Calculated properties

crystal  symmetry  case  method  remark  result  measured
ThSi2-type BaGe2  I41/amd  -  r2SCAN  -  modulus of elasticity in shear 22 GPa; Young's modulus 58 GPa  -
Cd2Sn3O8  P4332  -  r2SCAN with the gap of HSE06, with independent particles  -  largest principal refractive index in the long-wavelength limit 1.90; WDD single-effective-oscillator energy Eo 8.2 eV  -
Ba3Ga3N5  C2/c  -  r2SCAN  -  κ-weighted median phonon MFP (r2SCAN, BTE, 300 K) 14.7 nm; 4ph scattering rate Γ_4ph normalised by the total rate for heat-carrying modes at 300 K (BTE with r2SCAN force constants) 7.6 %  -
Ta4Al3  P6/mmm, No. 191  -  r2SCAN  -  bulk modulus B0 183 GPa  -
Ba2SrMoO6  P21/c, No. 14  -  r2SCAN  -  modulus of elasticity in shear 37 GPa; Young's modulus 101 GPa  -
HfTaC2  R-3m  -  r2SCAN+rVV10  -  calculated density 13.64 g/cm3; energy relative to competing phases -15 meV/atom; cohesive energy Ec 8.57 eV atom⁻¹; electronic DOS g(EF) 0.27 per eV per atom  Ta0.5Hf0.5C (alloy, rock salt, Fm-3m): density 13.6 g/cm³ (X-ray diffraction)
K2Li2Te5  Cmcm, No. 63  -  r2SCAN+rVV10  -  computed Eg (direct) 0.45 eV  -
ordered In0.5Al0.5S  P3m1, No. 156  -  r2SCAN with independent particles and HSE06's gap, where absorption reaches 1 per μm  by direct transitions alone, 0.35 eV above the indirect gap  photon energy at which the absorption coefficient reaches 1 μm⁻¹ 1.73 eV  -
Sr2PtAs2  C2/m  -  the Boltzmann equation for a metal (on r2SCAN's electron-phonon coupling, with PBEsol's spin-orbit correction)  -  electronic mean free path ℓ at T = 300 K from r²SCAN, with any spin–orbit coupling correction included 3.7 nm; ρph(300 K) from r2SCAN with any SOC correction 104.40 micro-ohm cm; electrical resistivity of a square nanowire 8 nm wide at 300 K (r2SCAN, with any SOC correction) 47.8 micro-ohm cm; Drude momentum relaxation time of electrons at 300 K in r2SCAN, with any spin-orbit coupling correction included 8.4 fs; ratio of the resistivity along the least conductive direction to that along the most conductive 31.06; electrical resistivity due to phonon scattering at 300 K along the least resistive direction 41.53 micro-ohm cm  -
In3VO6  R-3, No. 148  -  r2SCAN+U with independent particles and r2SCAN+U's gap  -  polarization-dependent absorption edge shift 0.31 eV; IPA optical dielectric constant 4.65; α(589 nm) 0.54 per μm; photovoltaic efficiency limit for an absorber thickness of 30 nm 0.35 %  -
YScS2(10-14)  R-3m, No. 166  -  r2SCAN  -  E_vac − EF 2.46 eV  -
Fe5Si(10-14)  P-3m1, No. 164  -  r2SCAN  -  E_vac − EF 4.12 eV  -
CrRh3  Pm-3m, No. 221  gap: HSE06, wavelength: 365, period: 100, width: 30, height: 150  an index that was given by hand  with an index that was given by hand  ER of the wire-grid polarizer (WGP) at 365 nm 29.7 dB; WGP transmittance at 365 nm 71 %; film n at 365 nm 1.91; film extinction coefficient at 365 nm 3.41  -
AgHg2AlTe4  I-42m, No. 121  -  derived from AMSET without the carriers' screening of phonons (r2SCAN's bands fitted to HSE06's, with spin-orbit coupling), and from the phonons' Boltzmann equation (r2SCAN+rVV10)  -  dimensionless figure of merit at 600 K, optimised over electron concentration, with the phonon thermal conductivity scaled from 300 K 0.57  -
SrZr(BO3)2  R-3, No. 148  -  r2SCAN  -  net magnetization 0.00 μB per atom  -
MgF2  Pa-3  (221) surface  r2SCAN  -  surface formation energy 0.84 J m-2  -
ferroelectric SrBi2Ta2O9(100)  -  -  r2SCAN  -  ionization potential (IP) 7.67 eV  -
MnSb2Se4  C2/m, No. 12  -  r2SCAN+rVV10  -  maximum local moment m_max 4.36 μ_B; saturation magnetization 0.00 T; energy change from FM to the most stable non-FM ordering -13 meV per magnetic atom  -
BiTeSe  C2/m, No. 12  -  r2SCAN  -  calculated density 6.68 g/cm3; energy relative to competing phases 42 meV/atom; cohesive energy Ec 2.64 eV atom⁻¹  -
TaV4Sb4  I4/m, No. 87  -  r2SCAN+rVV10  -  formation energy -0.23 eV atom⁻¹  -
FeAlSi  I4mm, No. 107  -  r2SCAN  -  modulus of elasticity in shear 104 GPa; Young's modulus 257 GPa  -
MgSc2S4 thiospinel  -  -  ensemble Monte Carlo (on r2SCAN's valleys corrected by HSE06)  -  electron velocity roll-off from the peak field Ep to 2E_p 19 %; electron vd,max 1.056 10⁷ cm/s; E-field to attain 90% of max. electron velocity 280 kV/cm; MC-simulated electron mobility μn along the applied field 83 cm2/V·s; average electron energy at 100 kV/cm 0.056 eV; transient electron drift velocity averaged over the initial 50 nm at 100 kV/cm 0.54 10⁷ cm/s  -
Cu2SiS3  P21/c, No. 14  -  PBEsol, Reuss's bound at 300 K  -  PBEsol-calculated K_Reuss at 300 K 62.4 GPa  -
ordered Ga0.2Al0.8Sb  Imm2, No. 44  temperature: 300  HSE06  -  HSE06 κph(300 K) along the crystallographic c axis from the Peierls–Boltzmann equation 38.40 W m-1 K-1  -
CsLiBrCl  Cmcm  -  r2SCAN+rVV10  -  calculated density 3.43 g/cm3; energy relative to competing phases 14 meV/atom; cohesive energy Ec 3.38 eV atom⁻¹  -
Sr3Ga2P4  C2/c, No. 15  -  perturbation theory (r2SCAN)  -  ion-clamped dielectric constant passed to AMSET 8.2  -
Ba3Sc2F12  Immm, No. 71  -  r2SCAN  -  formation energy -4.20 eV atom⁻¹  -
Li8GeO6  P63cm  -  r2SCAN  -  net magnetization 0.00 μB per atom  -
MgHf4N5  I4/m, No. 87  -  r2SCAN  -  spectral width of the transparent region above the lowest plasmon frequency 0.80 eV; bandwidth of hyperbolic dispersion 0.00 eV; CIELAB chroma 24; lightness L* 89; red–green coordinate a* -5; b* color value (+ yellow, − blue) 23  -
ordered Ge0.5Si0.5O2  I-4, No. 82  -  r2SCAN  without LO-TO splitting  ω_max(Γ) 1031 cm-1  -
NdGaO3  Pnma, No. 62  -  HSE06, on the structure from r2SCAN, of the electrons alone, at long wavelengths  -  birefringence Δn calculated with HSE06 0.033; index of refraction calculated with HSE06 2.060  -
Cu2ScSe3(100)  C2/m, No. 12  -  r2SCAN  -  E_vac − EF 5.61 eV  -